Task: estimate the r²SCAN ΔSCF on r²SCAN+rVV10 geometries result for a Cl atom (bonded to La of the surface; accepting 4 H bonds from O) of reacted SiCl4 (split into Cl3Si (on O) and Cl (on La)) on hydroxylated hexagonal La2O3(0001), with 10.0 OH per nm² (coverage 0.83 per nm²) (remark: not checked against measurements; one of several forms of this termination; the surface is metastable, as it has a lower form; other products may be lower).
Answer: Cl 2p3/2 CLS in the initial-state approximation, relative to Cl bonded to Si in isolated SiCl4 molecules -4.16 eV

Task: estimate the r²SCAN ΔSCF on r²SCAN+rVV10 geometries result for a Cl atom (bonded to Cl) of intact adsorbed Cl2 on fluorinated m-HfO2(001) with 7.6 bridging F/nm² (surface coverage 0.95 nm⁻²) (remark: not checked against measurements; one of several forms of this termination; the surface is metastable, as it has a lower form).
Answer: initial-state component of the Cl 2p3/2 binding-energy shift with respect to Cl bonded to one other Cl in the free Cl2 molecule 0.17 eV

Task: estimate the r²SCAN ΔSCF on r²SCAN+rVV10 geometries result for a Cl atom (bonded to Nb; Cl-Nb 2.33 Å; one of 4 alike) of intact adsorbed NbCl5 on Si(100)-(2×1) slab with one OH at the same end of every dimer in a row and one H at the opposite end (surface coverage 0.85 nm⁻²) (remark: not checked against measurements; the surface is metastable, as it has a lower form).
Answer: ΔEIS(Cl 2p3/2) relative to Cl bonded to Nb in gaseous NbCl5, averaged over 5 such Cl atoms -1.07 eV